Simulation summary

Formula	Space group	Functional	Result
Sc₅Ge₂Bi	I4/mcm, tetragonal	DFT (r2SCAN)	absolute local spin moment on Sc including SOC 0.23 Bohr magnetons; net spin moment μ_S from a spin-orbit calculation 2.05 μB per formula unit
Y₃Ni₃Ga₈	C2/m, monoclinic	DFT (r2SCAN)	volume 16.9 A^3/atom